- hexagonal Ba₅(O₂)(PO₄)₃ in P6₃/m, #176: r²SCAN conduction-band effective mass 39.00 m₀
- monoclinic C₂H₆N₄NaO₄P in C2/c, #15: r2SCAN+rVV10 conduction-band effective mass 1.70 m₀
- trigonal K₃Y(AsO₄)₂ in P3̄m1, #164: r²SCAN conduction-band effective mass 0.49 m₀
- orthorhombic LaPr₂N₃ in Immm, #71: r²SCAN conduction-band effective mass 0.15 m₀